First-principles data

InGaZnO4 (P2/m), Al on Ga's site, Ga and Zn ordered in rows, charge 0, atom: Zn with 5 O at 1.97 to 2.38 Å, 3.2 Å from the defect
functional: r2SCAN ΔSCF
remark: such values missed their lab check, which had only other elements
Zn 2p core-electron binding energy shift (ΔCEBE) relative to the pristine lattice: 0.05 eV
Zn 2p initial-state CLS vs. defect-free bulk: 0.05 eV
screening contribution to the Zn 2p binding-energy shift with respect to the pristine crystal: 0.00 eV